Simulation summary

* Cu diffusion along the coincidence interface of Ru(0001) with bcc Ta(110), matched at 6:5 surface cells, rotated by 19.5°, Ta strained by 0.2% and -1.8%: RPBE (remark: the same calculation in r2SCAN missed its lab check; an idealized interface; metastable, as the host can rebuild around the defect) Arrhenius activation energy for diffusion along [21̄1̄0], including any point-defect formation term 3.32 eV, Arrhenius activation energy for diffusion along [011̄0], including any point-defect formation term 3.32 eV
* diamond cubic Si (Fd3̄m), substitutional Au dopant neighboring a substitutional Ga dopant, net spin 1 μB at charge +1 and 2 μB at charge 0: HSE06 hybrid DFT (remark: the spin is unsure) (0/+) CTL above the VBM 0.19 eV, (0/+) CTL below the CBM 0.95 eV